Task: estimate the DFT (PBEsol) result for a neutral Zn vacancy (site 5 of 7) in ordered Hg0.125Zn0.875S0.75Se0.25 in Cm (supercell of 32 atoms).
Answer: calculated maximum gap around the Fermi energy 1.179 eV and calculated highest occupied to lowest unoccupied eigenvalue gap 0.000 eV

Task: estimate the DFT (r2SCAN) result for Ba2TaSnO6 in Fm-3m.
Answer: heat of formation -2.80 eV per atom